* tetragonal As2Mg2NaRb (P4mm): r²SCAN+rVV10 n(Rb 4p) per atom summed over filled states 6.0, centroid of the occupied Rb 4p PDOS (E_VBM = 0) -11.39 eV, n(As 4s) per atom summed over filled states 1.8, centroid of the occupied As 4s PDOS (E_VBM = 0) -9.55 eV, n(As 4p) per atom summed over filled states 4.9, centroid of the occupied As 4p PDOS (E_VBM = 0) -1.42 eV
* orthorhombic CoPdSc3 (Fmmm): r2SCAN n(Sc 3d) per atom summed over filled states 1.9, normalized first moment of the occupied Sc 3d projected density of states about EF -1.80 eV, n(Co 3d) per atom summed over filled states 8.0, normalized first moment of the occupied Co 3d projected density of states about EF -1.90 eV, n(Pd 4d) per atom summed over filled states 9.3, normalized first moment of the occupied Pd 4d projected density of states about EF -3.59 eV
* tetragonal Pt9SbZr2 (P4/mmm): r2SCAN n(Sb 5p) per atom summed over filled states 3.2, normalized first moment of the occupied Sb 5p projected density of states about EF -5.74 eV
* CsU(PO4)2 (C2/m): r²SCAN+U n(P 3p) per atom summed over filled states 1.0, centroid of the occupied P 3p PDOS (E_VBM = 0) -4.85 eV, n(O 2p) per atom summed over filled states 4.9, centroid of the occupied O 2p PDOS (E_VBM = 0) -2.73 eV
* trigonal MoO6ScW (P-31c): r²SCAN+U n(O 2p) per atom summed over filled states 4.9, centroid of the occupied O 2p PDOS (E_VBM = 0) -3.64 eV
* orthorhombic GePSe (Pnna): r²SCAN+rVV10 n(Ge 4s) per atom summed over filled states 1.3, centroid of the occupied Ge 4s PDOS (E_VBM = 0) -9.27 eV, n(Ge 4p) per atom summed over filled states 2.3, n(P 3p) per atom summed over filled states 3.4, centroid of the occupied P 3p PDOS (E_VBM = 0) -3.07 eV, n(Se 4p) per atom summed over filled states 4.3
* tetragonal AgSe4Sn3 (I4/mmm): r²SCAN+rVV10 n(Ag 4d) per atom summed over filled states 9.9, normalized first moment of the occupied Ag 4d projected density of states about EF -3.69 eV, n(Sn 5s) per atom summed over filled states 1.8, normalized first moment of the occupied Sn 5s projected density of states about EF -6.18 eV, n(Sn 5p) per atom summed over filled states 1.8, n(Se 4p) per atom summed over filled states 4.5
* tetragonal CrIr12Rh3 (P4/mmm): r2SCAN n(Cr 3d) per atom summed over filled states 5.0, normalized first moment of the occupied Cr 3d projected density of states about EF -2.51 eV, n(Rh 4d) per atom summed over filled states 8.1, normalized first moment of the occupied Rh 4d projected density of states about EF -3.54 eV, n(Ir 5d) per atom summed over filled states 7.8, normalized first moment of the occupied Ir 5d projected density of states about EF -3.82 eV
* Ba2Ge3 (Imm2): r2SCAN n(Ba 5p) per atom summed over filled states 6.0, normalized first moment of the occupied Ba 5p projected density of states about EF -14.03 eV, n(Ge 4s) per atom summed over filled states 1.5, normalized first moment of the occupied Ge 4s projected density of states about EF -8.35 eV, n(Ge 4p) per atom summed over filled states 3.3, normalized first moment of the occupied Ge 4p projected density of states about EF -2.43 eV
* Pd8AgSb2 (Immm): r2SCAN n(Sb 5p) per atom summed over filled states 3.2, normalized first moment of the occupied Sb 5p projected density of states about EF -4.68 eV
* orthorhombic NbO6TlW (Imma): r2SCAN n(W 5d) per atom summed over filled states 3.0, centroid of the occupied W 5d PDOS (E_VBM = 0) -4.11 eV, n(O 2p) per atom summed over filled states 4.8, centroid of the occupied O 2p PDOS (E_VBM = 0) -2.16 eV
* orthorhombic GaMo3Ti4 (Pmmm): r2SCAN n(Ti 3d) per atom summed over filled states 2.8, normalized first moment of the occupied Ti 3d projected density of states about EF -1.52 eV, n(Mo 4d) per atom summed over filled states 5.5, normalized first moment of the occupied Mo 4d projected density of states about EF -1.70 eV, n(Ga 4s) per atom summed over filled states 1.2, normalized first moment of the occupied Ga 4s projected density of states about EF -6.80 eV